Within r2SCAN, from the Fermi surface, orthorhombic Sn<sub>5</sub>Sb<sub>6</sub> (space group Cmmm, No. 65) is found to have an average plasma frequency of 7.80 eV.
Within r2SCAN, from the Fermi surface, Heusler YPd<sub>2</sub>Sb is found to have an average plasma frequency of 3.53 eV.